| Crystal | Space group | Case | lab value | Theory | Remark | Result |
|---|---|---|---|---|---|---|
| NbPt₃ | Pm3̄m, No. 221 | - | - | PBEsol+D3(BJ) | - | B0 304 GPa |
| Sr4Ga3Ge | Pmm2 | - | - | LAK | doubtful: it includes the strain energy of another functional's geometry | formation energy per atom -0.5 eV/atom |
| Zr₂OsCo | R3̄m, No. 166 | (110) in-plane biaxial strain of +3% | - | PBEsol | not the ground state | c 10.98 Å; ρ 10.57 g/cm^3; mean nearest-neighbour (NN) spacing 2.742 Å; shortest Os–neighbor distance in the first coordination shell 2.754 Å; maximum first-shell Os–neighbour separation r_max 2.855 Å; lattice strain perpendicular to the (110) planes -3.086 % |
| Ca₃Sn₂O₇ | I4/mmm, No. 139 | - | - | r2SCAN | - | mean atomic volume 13 Å^3/atom |
| HfFe₄Ag | F4̄3m, No. 216 | - | - | PBEsol | - | B0 172 GPa |
| BaBiCuSe₃ | Cmcm, No. 63 | keeping the BaBiCuTe₃ lattice | - | r2SCAN | - | mean nearest-neighbour (NN) spacing 2.775 Å; mean first-shell distance at the Se site 2.769 Å |
| LaTeF | P4/nmm | - | - | PBEsol | - | ρ 6.971 g/cm^3; mean nearest-neighbour (NN) spacing 2.807 Å; lattice constant a 4.251 Å; c 7.526 Å; average nearest-neighbor distance at the 4-coordinate La site 2.591 Å |
| BaV3O8 | C2/m | +2% biaxial strain in the (001) plane | - | r2SCAN | - | maximum first-shell V–neighbour separation r_max 1.914 Å; lattice strain perpendicular to the (001) planes -1.600 % |
| CoRuAs | F4̄3m, No. 216 | - | - | r2SCAN | - | ρ 9.156 g/cm^3; mean nearest-neighbour (NN) spacing 2.401 Å; lattice constant a 5.544 Å; average nearest-neighbor distance at the 4-coordinate Ru site 2.401 Å |
| Ti₃MoAl₂ | P3̄m1, No. 164 | - | - | PET-OMAD-S (machine-learned potential) | - | Voigt–Reuss–Hill shear modulus 49.73 GPa; VRH-averaged elastic modulus E 132.8 GPa; C11 215.9 GPa; C12 116.2 GPa; C13 75.57 GPa; C33 244.4 GPa |
| MnFeCo₃Ni₃ | Cmmm, No. 65 | - | - | PBEsol | - | formation energy per atom 0.0 eV/atom |
| CH₈AsN₃O₄ | P2₁/c, No. 14 | P = 2 GPa | - | r2SCAN+D3(BJ)-ATM | - | theoretical minimum direct band gap 4.662 eV |
| MgZnHg₂Te₄ | I4̄2m, No. 121 | (001) in-plane biaxial strain of +2% | - | TPSSh | - | theoretical bandgap 1.0 eV |
| Pb₄SnS₅ | R3̄m, No. 166 | - | - | SOGGA11 | doubtful: it includes the strain energy of another functional's geometry | formation energy per atom -0.4 eV/atom |
| VFe₂Pt₂ | C2/m, No. 12 | ε = +2% along [010], all other strain components zero | - | r2SCAN | doubtful | DOS within ~0.2 eV of EF 0.668 states/eV per atom; near-EF spin polarization -23.79 %; largest atomic spin magnetic moment 3.040 μ_B |
| MgCu2TiTe4 | I-4 | - | - | MACE-MPA-0 (machine-learned potential) | - | B0 43 GPa |
| Ni₃Cu₃Ga₂ | Pmmm, No. 47 | (010) in-plane biaxial strain of +3% | - | r2SCAN | - | DOS within ~0.2 eV of EF 0.302 states/eV per atom; strain energy per atom 11.69 meV atom⁻¹; avg. in-plane stress (+ = tension) 5.019 GPa |
| Pb₇SSe₄Te₂ | R3̄m, No. 166 | - | - | GFN1-xTB (tight binding) | - | mean atomic volume 27 Å^3/atom |
| AsSCl | P-1 | - | - | rVV10 | - | electron effective mass 0.56 m_e |
| Ga₄AlP₅ | I4̄m2, No. 119 | P = 3 GPa | - | GFN1-xTB (tight binding) | - | mean atomic volume 21 Å^3/atom |
| L12 NbAl₃ | - | - | NbAl3 (I4/mmm): formation enthalpy -28.4 kcal/mol, or -0.308 eV/atom (298 K) | r2SCAN | - | formation energy per atom -0.3 eV/atom |
| KMnF3 | I4/mcm | - | - | PBEsol+U | not the ground state | net spin moment 1.0 μ_B/atom |
| CeGa | Cmcm, No. 63 | - | - | vdW-DF-cx | - | theoretical bandgap 0.0 eV |
| HgPb₃Se₂Te₂ | Cmmm, No. 65 | - | - | GFN1-xTB (tight binding) | - | B0 86 GPa |